At the PBEsol (partly with r²SCAN force constants) + T-matrix and Boltzmann transport level, a vanadium-on-C substitution in β-carborundum (charge +3, V relaxed off the site, like an interstitial beside a vacancy, no free-carrier scattering, 1e20 defects/cm³) (remark: the same calculation in r2SCAN missed its lab check on dopants that give free carriers; the defect's scattering is probably a little low) shows an average phonon-defect scattering rate at 2 THz of 1.2 ns⁻¹, an average phonon-defect scattering rate at 3 THz of 13 ns⁻¹, an average phonon-defect scattering rate at 4 THz of 230 ns⁻¹, an average phonon-defect scattering rate at 6 THz of 190 ns⁻¹, an average phonon-defect scattering rate at 8 THz of 220 ns⁻¹ and an average phonon-defect scattering rate at 12 THz of 230 ns⁻¹.